{"compound": "Cs2Ba17Ti2O20", "space_group": "P4mm", "method": "r2SCAN+rVV10", "mass density [g/cm³]": 4.89, "crystal binding energy relative to isolated atoms [eV/atom]": 5.35}
{"compound": "HfMo2O6", "space_group": "P21/c", "method": "r²SCAN", "magnetic moment [μ_B/atom]": 0.00}
{"compound": "BeBCN3", "space_group": "P63/m", "method": "HSE06", "magnetic moment [μ_B/atom]": 0.00}
{"compound": "MnFe2Si3", "space_group": "Cmmm", "system": "(151) surface", "method": "r²SCAN", "work function Φ [eV]": 4.50}